Calculated properties

We ran PBEsol on a (111) film of iron (about 8 Å thick) (remark: doubtful) and found that its density of states within about 0.2 eV of the Fermi level is 2.291 states/eV per atom.
When zinc-blende SnGe is calculated with LDA+SOC (remark: doubtful), the density of states within about 0.2 eV of the Fermi level is 0.051 states/eV per atom.
We ran PBEsol on the NaPtInPb(110) surface [F-43m] (4.9 Å film) and found that its density of states within about 0.2 eV of the Fermi level is 0.403 states/eV per atom.
We ran PBE on the fluorite-type titanium hydride(111) surface (10.2 Å film) and found that its density of states within about 0.2 eV of the Fermi level is 0.748 states/eV per atom.
When the LaTh3Zn2(110) surface [Fmm2] (9.7 Å film) is calculated with r2SCAN, the density of states within about 0.2 eV of the Fermi level is 1.108 states/eV per atom.
When the Zr2TiN3(10-10) surface [P-3m1] (5.5 Å film) is calculated with PBEsol, the density of states within about 0.2 eV of the Fermi level is 0.597 states/eV per atom.
When FeNiB2 [Amm2] is calculated with WC, the density of states within about 0.2 eV of the Fermi level is 0.387 states/eV per atom, the mean Fermi velocity is 3.457 10⁵ m/s, the spin polarisation near the Fermi level is 8.59 % and the largest spin moment on one atom is 1.163 μB.
We ran PBEsol on the TiIrO4(100) surface [Cmmm] (12.8 Å film) and found that its density of states within about 0.2 eV of the Fermi level is 0.470 states/eV per atom.